monoclinic Sc3BrCl2I6 [Cm] by LDA (remark: doubtful: it includes the strain energy of another functional's geometry) -> formation energy per atom -1.6 eV/atom
cubic Au7Sn [Fm-3m], at the lattice parameters of Pt7Sn by HSE06 -> mean density of states in a window of roughly ±0.2 eV centred on E_F 0.264 states/eV per atom
tetragonal MnNi2CuN [P4/mmm] by HSE06 (remark: not the ground state) -> lowest ω_opt(Γ) (< 0 if imaginary) 120.4 cm^-1
tetragonal CdHgZn2Se4 [P-42m], +4.5% shear, axes [110] and [001] by MACE-MPA-0 (machine-learned potential) -> energy relative to the unstrained structure 4.259 meV per atom, σ_shear 1.128 GPa